Simulation summary

r2SCAN meta-GGA run on cotunnite-type calcium fluoride, [010] axis strained uniaxially by -3% finished: effective mass of electrons = 1.21 mₑ
DFT (PBEsol) run on Na2La2Hf3O10 [I4/mmm, tetragonal], P = 2 GPa finished: effective mass of electrons = 0.77 mₑ